formula	space group	system	theory	result
Ge10SiC	Cm	neutral Ge vacancy (site 8 of 10), 36-atom cell	AM05	average DOS within approximately ±0.4 eV of the Fermi level 0.174 states/eV per atom
VGeO4	No. 109	-	LDA	total magnetic moment per atom 0.17 Bohr magnetons per atom
Hf2ZrTaSi2	Fmm2	(110) surface, 8.9 Å film	r²SCAN	theoretical energy gap 0.00 eV
At2Br	-	sheet	r²SCAN	CBM depth below vacuum 4.80 eV